Computed values

Compound	Symmetry	System	Functional	Remark	Result
SnZnO2	P4mm	-	rev-vdW-DF2	-	elastic stiffness coefficient c11 92.05 GPa; elastic stiffness coefficient c12 84.84 GPa; elastic stiffness coefficient c13 7.89 GPa; elastic stiffness coefficient c33 17.26 GPa; elastic stiffness coefficient c44 -4.75 GPa
body-centered cubic Ag	-	-	MACE-MPA-0 (machine-learned potential)	-	elastic stiffness coefficient c11 76.21 GPa; elastic stiffness coefficient c12 81.26 GPa; elastic stiffness coefficient c44 56.65 GPa
Hg2Na2CS	P-6m2	-	MACE-MPA-0 (machine-learned potential)	doubtful: it relaxed to a cell whose proportions differ from the given one's by over 8%	elastic stiffness coefficient c11 55.39 GPa; elastic stiffness coefficient c12 68.20 GPa; elastic stiffness coefficient c13 25.69 GPa; elastic stiffness coefficient c33 22.34 GPa; elastic stiffness coefficient c44 14.47 GPa
FeSe	Fm-3m	P = 3 GPa	SevenNet-0 (machine-learned potential)	-	elastic stiffness coefficient c11 145.9 GPa; elastic stiffness coefficient c12 30.46 GPa; elastic stiffness coefficient c44 -14.70 GPa
Au4Ag2PtNi	P4/mmm	-	EAM (force field)	-	elastic stiffness coefficient c11 232.3 GPa; elastic stiffness coefficient c12 67.85 GPa; elastic stiffness coefficient c13 139.9 GPa; elastic stiffness coefficient c33 198.0 GPa; elastic stiffness coefficient c44 51.58 GPa
Ga2AlN3	P-3m1	in the unit cell of AlSc2N3	MACE-MPA-0 (machine-learned potential)	-	elastic stiffness coefficient c11 268.4 GPa; elastic stiffness coefficient c12 61.57 GPa; elastic stiffness coefficient c13 8.53 GPa; elastic stiffness coefficient c33 327.7 GPa; elastic stiffness coefficient c44 -140.7 GPa
CeBaNaAsO6	F-43m	-	MACE-MPA-0 (machine-learned potential)	-	elastic stiffness coefficient c11 243.8 GPa; elastic stiffness coefficient c12 73.50 GPa; elastic stiffness coefficient c44 -859.2 GPa
HgPbI4	P3m1	-	PET-OMat-S+D3(BJ) (machine-learned potential)	-	elastic stiffness coefficient c11 20.53 GPa; elastic stiffness coefficient c12 20.24 GPa; elastic stiffness coefficient c13 8.75 GPa; elastic stiffness coefficient c33 20.21 GPa; elastic stiffness coefficient c44 2.47 GPa
CeOS	F-43m	-	LDA	doubtful: the cell is unstable against strain in DFT	elastic stiffness coefficient c11 196.2 GPa; elastic stiffness coefficient c12 78.82 GPa; elastic stiffness coefficient c44 -155.8 GPa
SnSc2NiO6	P-6m2	-	CHGNet 0.3.0 (machine-learned potential)	-	elastic stiffness coefficient c11 206.4 GPa; elastic stiffness coefficient c12 209.6 GPa; elastic stiffness coefficient c13 111.5 GPa; elastic stiffness coefficient c33 199.4 GPa; elastic stiffness coefficient c44 48.61 GPa
VGaCGe	R3m	-	PET-OMAD-S (machine-learned potential)	-	elastic stiffness coefficient c11 121.1 GPa; elastic stiffness coefficient c12 81.00 GPa; elastic stiffness coefficient c13 110.2 GPa; elastic stiffness coefficient c33 213.5 GPa; elastic stiffness coefficient c44 -9.01 GPa
NbAlO4	P-4m2	-	PBE	doubtful: the cell is unstable against strain in DFT	elastic stiffness coefficient c11 356.3 GPa; elastic stiffness coefficient c12 254.1 GPa; elastic stiffness coefficient c13 63.20 GPa; elastic stiffness coefficient c33 247.1 GPa; elastic stiffness coefficient c44 -416.9 GPa